DFT results

Within r²SCAN, an O atom (bonded to 1 In and 2 Ga; 2.82 Å from the defect) at an O vacancy holding two H (charge 0; as two H on metals; the missing O was bonded to 2 In, 1 Ga and 1 Zn; nearest metals In at 2.1 Å, In at 2.1 Å, Ga at 2.3 Å, Zn at 2.8 Å and Ga at 3.3 Å) in amorphous InGaZnO_x (In/Ga/Zn molar ratio 3/1/2) (remark: not checked against measurements; a learned potential made the glass; includes a lasting rearrangement of the glass; with the core hole its sign may differ) is found to have an initial-state chemical shift of the O 1s binding energy from its mean in the defect-free film of 0.23 eV and an initial-state chemical shift of the O 1s XPS binding energy from the same atom's defect-free value of 0.18 eV.

gaseous BBrI⁻ (singlet, anion of: bromoiodoboron) was studied in ωB97X-D3(BJ), where its net atomic charge of boron in the Hirshfeld scheme equals -0.29 e, its net atomic charge of bromine in the Hirshfeld scheme equals -0.31 e and its net atomic charge of iodine in the Hirshfeld scheme equals -0.41 e.

Within LAK on r2SCAN geometries, an O atom (bonded to 1 In and 2 Ga; to 1 In, 2 Ga and 1 Zn without the defect; 2.57 Å from the defect) at an O vacancy holding one H (charge -1; as H on metal; the missing O was bonded to 2 Ga and 2 Zn; nearest metals Zn at 1.3 Å, Zn at 1.6 Å, Ga at 2.3 Å, In at 2.8 Å and Ga at 3.2 Å) in amorphous InGaZnO₄ quenched at 3 K/ps (remark: such values missed their lab check; a learned potential made the glass; it may ionize in a larger cell; metals trap two of the electrons, and in HSE06 such forms are almost never as stable as charge +1; the sign means little, as η is near 1) is found to have an electric quadrupole coupling constant C_Q of the O-17 nucleus of -3.82 MHz.

the gas-phase reaction MoO2Cl2 + C6H5OH → MoO(OC6H5)(OH)Cl2 (second reactant: a molecular model of a phenolic hydroxyl; surface modeled: an oxidised carbon mask, or a resist) was studied in r2SCAN-D4//ωB97X-D3(BJ) (remark: not checked against measurements), where its enthalpy of the singlet transition state relative to the separated reactants at 298 K equals 51.4 kJ/mol.